DFT results

| compound | symmetry | theory | result |
|---|---|---|---|
| WCo3AlCu | I4/mmm | DFT (r2SCAN) | magnetic moment 0.22 μB per atom |
| Ag2CaPbCl6 | #146 | DFT (PBEsol) | V/N 25.8 Å^3/atom |